Simulation summary

compound	symmetry	system	theory	remark	result	expt.
SrPdMnGe2	I-4m2	-	r2SCAN-L	-	magnetic moment 0.7 μB/atom	-
Al5BN3As3	P3m1	neutral Al vacancy (site 5 of 5), 48-atom cell	AM05	-	density of states within about 0.4 eV of the Fermi level 0.092 states/eV per atom	-
VMoNbS6	-	neutral S vacancy (next to 1 Nb and 2 V) in a sheet, 27-atom cell	LDA	-	net spin moment of the cell 1.953 μB; largest spin moment on one atom 0.484 μB	-
sodium nickel oxide(100)	Pmmn	thickness t = 11.2 Å	r²SCAN	-	work function 4.2 eV	-
ordered Cd0.25Hg0.75Se0.25Te0.75	Amm2	neutral Se self-interstitial, pure-element reservoirs, 32-atom supercell	LDA	doubtful: it includes the strain energy of another functional's geometry	formation energy 1.4 eV	-
LaYAsSb	R3m	neutral Sb monovacancy, supercell size: 28 atoms	r²SCAN	-	mean outward shift of the defect site's first shell of neighbours 0.063 Å; largest shift of a host atom 0.083 Å	-
Ag3VSSe3	R3m	Cl at the S position, 1 in every 4 substituted	r2SCAN+SOC	-	net spin moment of the cell 1.006 μB; largest spin moment on one atom 1.284 μB; largest orbital moment on one atom, in size 0.017 μB	-
arsenic triselenide	C2/m	Ti at the As position (6-fold site), 12.5% Ti doping	r2SCANh	doubtful	theoretical widest gap near the Fermi level 0.606 eV	undoped As2Se3 (phase not stated): optical gap 1.78 eV (single crystal, 298 K, photon energy where absorption coefficient is 100 cm-1)